When the Pt_Al defect in the topmost plane of the Al-terminated (110) surface of Al₃Ti is calculated with rev-vdW-DF2, the height of Pt above the clean surface's top atoms is -0.16 Å, the displacement of Pt from the lattice site is 0.16 Å, the distance from Pt to the nearest Al is 2.51 Å, the distance from Pt to the nearest Ti is 2.78 Å, the Bader charge of Pt is -2.29 e and the largest displacement of a host atom is 0.10 Å.
When Pt in place of one Si atom in the top plane of the Si-terminated hexagonal MoSi2(10-11) surface is calculated with rev-vdW-DF2, the height of Pt above the clean surface's top atoms is 0.17 Å, the displacement of Pt from the lattice site is 0.24 Å, the distance from Pt to the nearest Si is 2.34 Å, the distance from Pt to the nearest Mo is 2.70 Å, the Bader charge of Pt is -0.80 e and the largest displacement of a host atom is 0.11 Å.
When Pt substituting for one Ru atom at a depth of 4.2 Å in Al/Ru-terminated RuAl(110) is calculated with rev-vdW-DF2, the height of Pt above the clean surface's top atoms is -4.21 Å, the displacement of Pt from the lattice site is 0.01 Å, the distance from Pt to the nearest Al is 2.63 Å, the distance from Pt to the nearest Ru is 2.97 Å, the Bader charge of Pt is -2.13 e and the largest displacement of a host atom is 0.06 Å.
We ran rev-vdW-DF2 on CuAl₂(001) (θ phase, Al termination) with Pt on one top-plane Al site (relaxed Pt position: off-site) and found that its height of Pt above the clean surface's top atoms is -0.43 Å, its displacement of Pt from the lattice site is 0.87 Å, its distance from Pt to the nearest Al is 2.46 Å, its distance from Pt to the nearest Cu is 2.68 Å, its Bader charge of Pt is -2.34 e and its largest displacement of a host atom is 0.55 Å.
When a substitutional platinum impurity on a host site 2.3 Å below the stepped (321) face of molybdenum is calculated with rev-vdW-DF2, the height of Pt above the clean surface's top atoms is -2.43 Å, the displacement of Pt from the lattice site is 0.12 Å, the distance from Pt to the nearest Mo is 2.71 Å, the Bader charge of Pt is -1.10 e and the largest displacement of a host atom is 0.15 Å.
We ran rev-vdW-DF2 on substitutional Pt at the Ir site 3.5 Å below the Si-terminated IrSi(011) surface (axis convention b < a < c) and found that its height of Pt above the clean surface's top atoms is -3.43 Å, its displacement of Pt from the lattice site is 0.21 Å, its distance from Pt to the nearest Si is 2.41 Å, its distance from Pt to the nearest Ir is 2.81 Å, its Bader charge of Pt is -1.05 e and its largest displacement of a host atom is 0.22 Å.
When Pt in place of one Mo atom 2.4 Å below the Si-terminated Mo3Si(110) surface is calculated with rev-vdW-DF2, the height of Pt above the clean surface's top atoms is -2.39 Å, the displacement of Pt from the lattice site is 0.08 Å, the distance from Pt to the nearest Si is 2.46 Å, the distance from Pt to the nearest Mo is 2.60 Å, the Bader charge of Pt is -1.17 e and the largest displacement of a host atom is 0.26 Å.
When a single Pt_Si defect in the first atomic layer of Ni/Si-terminated NiSi(111) (indexed with b < a < c, Pt off-site after relaxation) is calculated with rev-vdW-DF2 (remark: a host atom moved far off its site; metastable, as a structure with a displaced host atom lies lower), the height of Pt above the clean surface's top atoms is -0.51 Å, the displacement of Pt from the lattice site is 0.83 Å, the distance from Pt to the nearest Si is 2.34 Å, the distance from Pt to the nearest Ni is 2.55 Å, the Bader charge of Pt is -0.98 e and the largest displacement of a host atom is 1.48 Å.
We ran rev-vdW-DF2 on Pt in place of one Rh atom 4.3 Å below the Al/Rh-terminated RhAl(110) surface and found that its height of Pt above the clean surface's top atoms is -4.32 Å, its displacement of Pt from the lattice site is 0.01 Å, its distance from Pt to the nearest Al is 2.62 Å, its distance from Pt to the nearest Rh is 2.95 Å, its Bader charge of Pt is -2.11 e and its largest displacement of a host atom is 0.06 Å.
We ran rev-vdW-DF2 on substitutional Pt at the Ta site 0.8 Å below the Si-terminated TaSi₂(10-12) surface and found that its height of Pt above the clean surface's top atoms is -1.04 Å, its displacement of Pt from the lattice site is 0.26 Å, its distance from Pt to the nearest Si is 2.43 Å, its Bader charge of Pt is -1.25 e and its largest displacement of a host atom is 0.15 Å.
When Pt in place of one Al atom 2.1 Å below the Al/Ni-terminated NiAl(110) surface is calculated with rev-vdW-DF2, the height of Pt above the clean surface's top atoms is -2.15 Å, the displacement of Pt from the lattice site is 0.02 Å, the distance from Pt to the nearest Ni is 2.55 Å, the distance from Pt to the nearest Al is 2.76 Å, the Bader charge of Pt is -1.22 e and the largest displacement of a host atom is 0.15 Å.
We ran rev-vdW-DF2 on Pt in place of one Ru atom in the top plane of the stepped Ru(10-15) surface and found that its height of Pt above the clean surface's top atoms is 0.11 Å, its displacement of Pt from the lattice site is 0.11 Å, its distance from Pt to the nearest Ru is 2.62 Å, its Bader charge of Pt is -0.49 e and its largest displacement of a host atom is 0.06 Å.